DFT results

Task: estimate the vdW-DF-cx result for TaMo<sub>3</sub>Se<sub>6</sub>Te<sub>2</sub> (No. 1).
Answer: density of states within about 0.4 eV of the Fermi level 0.389 states/eV per atom